DFT results

Q: What does r2SCAN meta-GGA give for Ta2TiC3(001) surface in Immm (18.7 Å thick film)?
A: The mean NN distance is 2.172 Å, the vertical distance between the film's topmost and bottommost nuclei is 17.18 Å and the closest atom–atom distance is 2.081 Å.

Task: estimate the r2SCAN meta-GGA result for MoRu(11-20) surface in P-6m2 (4.1 Å thick film).
Answer: mean NN distance 2.511 Å, vertical distance between the film's topmost and bottommost nuclei 2.512 Å and closest atom–atom distance 2.461 Å

Task: estimate the DFT-LDA result for LaNiSi(110) surface in I41md (7.3 Å thick film).
Answer: mean NN distance 2.447 Å, vertical distance between the film's topmost and bottommost nuclei 5.584 Å and closest atom–atom distance 2.213 Å

Q: What does DFT (PBE) give for LiNi2Sn(110) surface in Fm-3m (10.6 Å thick film)?
A: The mean NN distance is 2.524 Å, the vertical distance between the film's topmost and bottommost nuclei is 8.943 Å and the closest atom–atom distance is 2.397 Å.